First-principles data

a single Fe adatom on Os(0001); r²SCAN+rVV10; adatom–Os bond length (shortest) at the lowest-barrier diffusion transition state: 2.39 angstrom; vertical distance above the clean surface's outermost atom at the saddle of the minimum-barrier hop: 1.92 angstrom; QTAIM (Bader) charge at the saddle point of the lowest-barrier hop: 0.48 e; adatom local spin magnetic moment, magnitude, by Hirshfeld analysis at the saddle of the minimum-barrier hop: 3.33 μ_B